r²SCAN+U run on MgFe(SeO4)2 (I-4m2) (remark: without LO-TO splitting) finished: ω_max(Γ) = 905 1/cm
r²SCAN+rVV10 run on Ba5Sb3F (I4/mcm), T/K = 300 finished: median mean free path Λ of thermal energy carriers = 5.8 nm, median speed of heat-carrying phonons = 1.4 km s⁻¹, median phonon scattering time for heat-carrying modes = 4.0 ps
r²SCAN run on lithium yttrium polyphosphate (C2/c) finished: specific isochoric heat capacity c_v at T = 298 K = 0.679 J/g·K
r²SCAN + spin-orbit coupling run on Nb3TeI7 (P3m1), holes (remark: The undoped crystal's own electrons and holes change the coefficient by 10 μV/K or more up to 10¹⁹ per cm³ at 600 K and up to 10²⁰ at 900 K, and the second set's often at heavier doping and lower temperature too. Those values, of which some even have their sign reversed, hang on the gap, and on giving electrons and holes the same relaxation time. r2SCAN usually makes a gap too narrow. HSE06 gives these bands a gap of 1.08 eV) finished: Seebeck coefficient (1e+18 cm⁻³ doping, 300 K) = 617 μV/K, Seebeck coefficient (1e+19 cm⁻³ doping, 300 K) = 422 μV/K, Seebeck coefficient (1e+20 cm⁻³ doping, 300 K) = 246 μV/K, Seebeck coefficient (1e+21 cm⁻³ doping, 300 K) = 118 μV/K
r²SCAN run on Hf3GaC2 (P63/mmc) finished: average frequency weighted by the Hf partial VDOS = 152 1/cm, average frequency weighted by the Ga partial VDOS = 126 1/cm, average frequency weighted by the C partial VDOS = 580 1/cm
HSE06 + spin-orbit coupling run on ordered Mg0.25Hg0.75Te (I-42m), electrons finished: Seebeck coefficient (1e+18 cm⁻³ doping, 300 K) = -144 μV/K, Seebeck coefficient (1e+19 cm⁻³ doping, 300 K) = -46 μV/K
r²SCAN run on barium gallate (Cmc21), T/K = 300 finished: lattice thermal conductivity κ_L of an individual 100 nm crystallite along the a axis = 1.6 W/m-K, κ_L ∥ b (within one 100 nm grain) = 1.6 W/m-K, κ_L ∥ c (within one 100 nm grain) = 2.0 W/m-K
HSE06 + spin-orbit coupling run on LaZnSn (P63/mmc), electrons finished: Seebeck coefficient (1e+18 cm⁻³ doping, 600 K) = -30 μV/K, Seebeck coefficient (1e+19 cm⁻³ doping, 600 K) = -30 μV/K, Seebeck coefficient (1e+20 cm⁻³ doping, 600 K) = -30 μV/K, Seebeck coefficient (1e+21 cm⁻³ doping, 600 K) = -25 μV/K